Computed values

IrCo3 (Imm2), ε_biax = -0.8% in the (001) plane; DFT (PBEsol); longest Co–neighbour distance in the first coordination sphere: 2.563 angstrom; strain perpendicular to the (001) plane: 0.576 %